Calculated properties

Formula & Space group & Case & Theory & Electron affinity (EA) [eV] \\
\hline
rhombohedral K2LiAlF6 & R-3m & (0001) surface, ending in half a plane of Li over K, from the bulk band edges & DFT-r2SCAN & -1.30 \\
FeGa2S4 & P-3m1 & (0001) surface, ending in S over Ga, from the bulk band edges & r2SCAN+rVV10 & 3.89 \\
C4H4BrCsN2O3 (100) surface & #14 & outermost layer Br, subsurface CsO, from the bulk band edges & DFT-HSE06 & 2.17 \\
Ba2MgHfSe5 & Cmc21 & (010) surface, ending in half a plane of Se over Mg, from the bulk band edges & DFT-HSE06 & 4.88 \\
AgGaGeSe4 (100) surface & #82 & outermost layer half a plane of Se, subsurface half a plane of Se and AgGaGe, from the bulk band edges & DFT-HSE06 & 4.54 \\
BiSnBS4 & P21 & (10-1) surface, ending in SnS over 2 S, from the bulk band edges & DFT-HSE06 & 3.44 \\
TlZnPO4 & P21 & (100) surface, ending in Tl over O, from the bulk band edges & DFT-r2SCAN & 2.14 \\
C8H16FeN4Na2O4S2 (10-1) surface & #14 & outermost layer 2 H (out of 3 H), subsurface CH, half a plane of H6O4N2, S, CN, C2H, 3 H, Na2Fe, H (out of 3 H) and CH, from the bulk band edges & DFT-HSE06 & 0.88 \\
MgZrNi2Bi2 & I-42d & (101) surface, ending in MgBi over Ni, from the bulk band edges & DFT-HSE06 & 3.63 \\
Nb2Pd3S8 (100) surface & #55 & outermost layer S, subsurface Pd, S, S, Nb and S, from the bulk band edges & DFT-HSE06 & 4.76 \\
α-P3N5 & C2/c & (110) surface, ending in half a plane of P2N4 over P, from the bulk band edges & DFT-HSE06 & 1.90 \\
CoSeO4·5H2O (011) surface & #2 & outermost layer O (out of OH2), subsurface 2 H (out of OH2) and H, from the bulk band edges & DFT-HSE06 & 2.79 \\
NiSnF6 (10-11) surface & #148 & outermost layer half a plane of Ni, subsurface F, from the bulk band edges & DFT-HSE06 & 4.63 \\
VIrGe (100) surface & #216 & outermost layer Ir, subsurface VGe, from the bulk band edges & DFT-HSE06 & 4.07 \\
BaMg2Ti2O7 (110) surface & #44 & outermost layer half a plane of Ba, subsurface O, from the bulk band edges & DFT-r2SCAN & 1.82 \\
CaMg(AsO4)F & C2/c & (11-1) surface, ending in Ca over O, from the bulk band edges & DFT-r2SCAN & 1.32 \\